Simulation summary

(110) NbW3Mo2 surface (Imma), 8.1 Å film by HISS (remark: doubtful: it includes the strain energy of another functional's geometry) => surface energy per unit area 4.07 J m⁻²